First-principles data

When titanium tungsten aluminum carbide (TiWAlC) (P-6m2, No. 187) is calculated with DFT-r2SCAN, the lattice constant a is 3.009 Å, the lattice constant c is 13.64 Å, the density is 8.404 g/cm³, the mean distance to the nearest neighbour is 2.280 Å, the shortest distance from W to its first shell of neighbours is 2.126 Å and the longest distance from W to its first shell of neighbours is 2.126 Å.
We ran DFT-r2SCAN on vanadium titanium tantalum germanide (VTiTaGe3) (Imm2, No. 44) (at p = 10 GPa) and found that its lattice constant a is 3.567 Å, its lattice constant b is 5.041 Å, its lattice constant c is 10.60 Å, its density is 8.667 g/cm³, its mean distance to the nearest neighbour is 2.483 Å and its shortest distance from Ge to its first shell of neighbours is 2.437 Å.